First-principles data

## Sb$_2$Sc$_2$Se$_3$Te$_3$ [Cm]
SCAN results
theoretical energy gap: 0.59 eV

## Mo$_4$W$_5$, slab model of the (100) surface, about 9 Å thick
r2SCAN results
electronic density of states near the Fermi level (within about 0.2 eV): 0.999 states/eV per atom